Calculated properties

Compound & Space group & Case & Method & Result \\
\hline
K2InBr5 & C2 & - & HSE06 & a 14.19 Å; cell parameter along the b axis 6.738 Å; lattice constant c 8.457 Å; crystal density 2.947 g/cm³; mean nearest-neighbour (NN) spacing 2.796 Å; cell angle beta (conventional cell) 124.4 ° \\
YScS4 & P-1 & - & r2SCAN & static dielectric constant 12.9 \\
MoAu8 & I4/mmm & - & HSE06 & magnetic moment per atom 0.46 Bohr magnetons per atom \\
TiSi3C4 & Amm2 & ε_[010] = +2.25%, uniaxial & PBEsol+DMFT & largest persistent d-electron local moment in the paramagnet 0.000 Bohr magnetons; maximum equal-time d-shell moment 1.435 Bohr magnetons \\